| Compound | Space group | Method | Real part of the relative permittivity at 633 nm | Imaginary part of the dielectric function at 633 nm |
|---|---|---|---|---|
| YAg8Ga4 | I4/mmm | r2SCAN meta-GGA | -16 | 21 |
| RuIrPdPt | P4mm | r2SCAN meta-GGA | -33 | 31 |
| V13Mo3 | Amm2 | r2SCAN meta-GGA | -0.79 | 26 |
| MgCoNiGa | F-43m | r2SCAN meta-GGA | -7.4 | 18 |